Calculated properties

TaNbC [C2/m]
functional: r²SCAN
ΔH_f: -0.64 eV atom⁻¹

NaTl3Nb4O9(PO4)2 [Ama2]
functional: r²SCAN
ΔH_f: -2.49 eV atom⁻¹

Y2TiIr2 [C2/c]
functional: r²SCAN
ΔH_f: -0.86 eV atom⁻¹

Au2S (gold(I) sulfide) [P4/nmm]
functional: r2SCAN+rVV10
ΔH_f: 0.07 eV atom⁻¹

Rb3MgCl5 [I4/mcm]
functional: r2SCAN+rVV10
ΔH_f: -2.28 eV atom⁻¹

Y3Ni2Al6 [Im-3m]
functional: r²SCAN
ΔH_f: -0.55 eV atom⁻¹

β-MgPd3 [Pm-3m]
functional: r²SCAN
ΔH_f: -0.46 eV atom⁻¹

FeCoNiPt [Pmmm]
functional: r²SCAN
ΔH_f: -0.22 eV atom⁻¹